With r2SCAN, we obtain for NaOsO3 [Pnma] a cell volume per atom of 10.8 Å³ per atom.